First-principles data

| Formula | System | Theory | Remark | ⁶⁷Zn isotropic hyperfine interaction A_iso [MHz] | Axial hyperfine parameter b(⁶⁷Zn) (where A∥ = a + 2b) [MHz] |
|---|---|---|---|---|---|
| zinc oxide | silver on the zinc site, charge +1, spin 1, about Cs symmetry, nucleus: Zn with 4 O at 1.95 to 1.99 Å, 3.17 Å from the atom with the most spin, mean of 2 alike | HSE | the isotropic part lacks core polarization | -4.28 | -0.57 |